Calculated properties

Calculations on the reaction Ge2H6(g) → GeH3* + GeH3* (dissociative adsorption; the two halves go to facing atoms of two dimer rows) at whichever two nearby dimer atoms give the lowest path (bare Si and bare Si) on adsorbate-free Si(001)-(2×1) strained biaxially by −3.0% in the surface plane (2.22 nm² simulation cell) with transition-state theory on rev-vdW-DF2//r2SCAN+rVV10 (remark: r2SCAN+rVV10 missed its lab check on barriers; a state with two lone dangling bonds may have a lower, spin-polarized form) yield a log10 of the rate in s⁻¹ per unoccupied site for gas-phase reactant at 1 Torr crossing the barrier at 400 °C of 1.1, a log10 of the rate in s⁻¹ per unoccupied site for gas-phase reactant at 1 Torr crossing the barrier at 600 °C of 1.3, a log10 of the rate in s⁻¹ per unoccupied site for gas-phase reactant at 1 Torr crossing the barrier at 800 °C of 1.5, a log10 of the rate in s⁻¹ per unoccupied site for gas-phase reactant at 1 Torr crossing the barrier at 1000 °C of 1.6, a log10[k(400 °C)/s⁻¹], starting from the adsorbed state of 7.5 and a log10[k(600 °C)/s⁻¹], starting from the adsorbed state of 8.7.
Calculations on the etch step H2O2(g) → H2O (near the surface, with no covalent bond to it) + O (on the site's own Ge and its neighbour Si), with the surface's Ge-Si (the named bond) parted (the first reaction of H2O2 near the Ge-Si dimer bond of (*Si)2(*SiH)GeH) on Si0.5Ge0.5(100)-2×1 capped with one H per dimer atom (initial bond lengths at one Si site: Si–H 1.49 Å, Si–Ge 2.38, 2.39, 2.44 Å, cell area 1.22 nm²) with transition-state theory on HSE06-D3(BJ)//r2SCAN+rVV10 (remark: r2SCAN+rVV10 missed its lab check on barriers; another bond may react more easily; one random arrangement of the alloy) yield a base-10 logarithm of the forward rate per unoccupied site in s⁻¹, from the gas at 1 Torr, 25 °C of -12.1, a base-10 logarithm of the forward rate per unoccupied site in s⁻¹, from the gas at 1 Torr, 250 °C of -5.9, a base-10 logarithm of the forward rate per unoccupied site in s⁻¹, from the gas at 1 Torr, 600 °C of -2.3, a log10 of the kinetic constant in s⁻¹ for the adsorbed molecule passing over the barrier at 25 °C of -5.4 and a log10 of the kinetic constant in s⁻¹ for the adsorbed molecule passing over the barrier at 250 °C of 2.0.
Calculations on the etch step (*O)2SiF2 + CHF3(g) → (*O)SiF3 + *OCHF2 (CHF3 breaking the Si-O back bond; once the site has reacted with 1 HF) on α-cristobalite SiO2(101) with a surface F concentration of 4.9 × 10¹⁴ atoms/cm² (lateral cell size: 1.63 nm²) with transition-state theory on rev-vdW-DF2//r2SCAN+rVV10 (remark: r2SCAN+rVV10 missed its lab check on barriers) yield a log10 of the forward rate per vacant site (s⁻¹) from the gas at a reactant partial pressure of 1 Torr and 25 °C of -38.9, a log10 of the forward rate per vacant site (s⁻¹) from the gas at a reactant partial pressure of 1 Torr and 250 °C of -21.6, a log10 of the forward rate per vacant site (s⁻¹) from the gas at a reactant partial pressure of 1 Torr and 600 °C of -12.2, a log base 10 of the per-second reaction rate constant of the adsorbed species at 25 °C of -31.2 and a log base 10 of the per-second reaction rate constant of the adsorbed species at 250 °C of -12.8.
Calculations on the reaction H2O(g) → OH* + H* (dissociative adsorption; OH goes to the Si atom and H to the C atom) at an atom of a step's edge and a top atom bonded to it (bare Si and bare C) on otherwise H-covered 4H-SiC(000-1) with bilayer steps (2.62 nm² cell) with transition-state theory on RPBE//r2SCAN+rVV10 (remark: r2SCAN+rVV10 missed its lab check on barriers) yield a log10 of the rate in s⁻¹ per unoccupied site for gas-phase reactant at 1 Torr crossing the barrier at 1100 °C of 3.0, a log10 of the rate in s⁻¹ per unoccupied site for gas-phase reactant at 1 Torr crossing the barrier at 1350 °C of 2.9 and a log10 of the rate in s⁻¹ per unoccupied site for gas-phase reactant at 1 Torr crossing the barrier at 1600 °C of 2.9.
With transition-state theory on rev-vdW-DF2//r2SCAN+rVV10, we obtain for the reaction PH3(g) → PH2* + H* (dissociative adsorption) at the two atoms of one dimer (bare Si and bare Si) on clean Si0.75Ge0.25(001)-(2×1) surface (2.41 nm² simulation cell) (remark: r2SCAN+rVV10 missed its lab check on barriers; one random arrangement of the alloy) a log10 of the rate in s⁻¹ per unoccupied site for gas-phase reactant at 1 Torr crossing the barrier at 400 °C of 4.8, a log10 of the rate in s⁻¹ per unoccupied site for gas-phase reactant at 1 Torr crossing the barrier at 600 °C of 4.2, a log10 of the rate in s⁻¹ per unoccupied site for gas-phase reactant at 1 Torr crossing the barrier at 800 °C of 3.9, a log10 of the rate in s⁻¹ per unoccupied site for gas-phase reactant at 1 Torr crossing the barrier at 1000 °C of 3.8, a log10[k(400 °C)/s⁻¹], starting from the adsorbed state of 6.8 and a log10[k(600 °C)/s⁻¹], starting from the adsorbed state of 8.1.
With transition-state theory on rev-vdW-DF2//r2SCAN+rVV10, we obtain for the ligand transfer F* + BCl3 → Cl* + BFCl2, which hands Cl to the added Al atom (originally bonded to 5 F; already with 2 Cl in place of as many F) on α-AlF3(01-12) with one extra AlF3 formula unit (in-plane supercell area: 1.92 nm2) (remark: r2SCAN+rVV10 missed its lab check on barriers; a higher saddle may lie on the way; the barrier may be largely the molecule's release from another site) a base-10 logarithm of the forward rate per unoccupied site in s⁻¹, from the gas at 1 Torr, 150 °C of -6.2, a base-10 logarithm of the forward rate per unoccupied site in s⁻¹, from the gas at 1 Torr, 250 °C of -4.8, a base-10 logarithm of the forward rate per unoccupied site in s⁻¹, from the gas at 1 Torr, 350 °C of -3.8, a log10 of the kinetic constant in s⁻¹ for the adsorbed molecule passing over the barrier at 150 °C of -3.0, a log10 of the kinetic constant in s⁻¹ for the adsorbed molecule passing over the barrier at 250 °C of 0.2 and a log10 of the kinetic constant in s⁻¹ for the adsorbed molecule passing over the barrier at 350 °C of 2.3.
With transition-state theory on rev-vdW-DF2//r2SCAN+rVV10, we obtain for the reaction O-H* + BCl3 → O-BCl2* + HCl (first ligand exchange) on Ge(100)-(2×1) with one OH and one H per dimer, all OH on the same side of the dimer row (1.28 nm² simulation cell) (remark: r2SCAN+rVV10 missed its lab check on barriers) a log10 of the rate in s⁻¹ per unoccupied site for gas-phase reactant at 1 Torr crossing the barrier at 400 °C of 4.2, a log10[k(100 °C)/s⁻¹], starting from the adsorbed state of 1.5, a log10[k(200 °C)/s⁻¹], starting from the adsorbed state of 4.0, a log10[k(300 °C)/s⁻¹], starting from the adsorbed state of 5.7 and a log10[k(400 °C)/s⁻¹], starting from the adsorbed state of 6.8.
With transition-state theory on r2SCAN+rVV10, we obtain for the etch step CHF3(g) → CHF2 (on 1 O) + F (on 1 Ga) (CHF3 breaking its C-F bond) on bare a-InGaZnO4 slab (in-plane supercell area: 1.16 nm2) (remark: not checked against measurements; a lower path may exist; one patch of a glass that a learned potential made) a base-10 logarithm of the forward rate per unoccupied site in s⁻¹, from the gas at 1 Torr, 250 °C of -9.1, a base-10 logarithm of the forward rate per unoccupied site in s⁻¹, from the gas at 1 Torr, 600 °C of -4.3, a log10 of the kinetic constant in s⁻¹ for the adsorbed molecule passing over the barrier at 25 °C of -18.9, a log10 of the kinetic constant in s⁻¹ for the adsorbed molecule passing over the barrier at 250 °C of -5.2 and a log10 of the kinetic constant in s⁻¹ for the adsorbed molecule passing over the barrier at 600 °C of 2.1.
Calculations on the etch step CH3Cl(g) → CH3 (on 1 O) + Cl (on 1 Hf) (CH3Cl breaking its C-Cl bond) on bare amorphous HfO2 (1.19 nm² cell) with transition-state theory on rev-vdW-DF2//r2SCAN+rVV10 (remark: not checked against measurements; one patch of a glass that a learned potential made) yield a base-10 logarithm of the forward rate per unoccupied site in s⁻¹, from the gas at 1 Torr, 250 °C of -2.5, a base-10 logarithm of the forward rate per unoccupied site in s⁻¹, from the gas at 1 Torr, 600 °C of -0.7, a log10 of the kinetic constant in s⁻¹ for the adsorbed molecule passing over the barrier at 25 °C of -9.2, a log10 of the kinetic constant in s⁻¹ for the adsorbed molecule passing over the barrier at 250 °C of 0.1 and a log10 of the kinetic constant in s⁻¹ for the adsorbed molecule passing over the barrier at 600 °C of 5.0.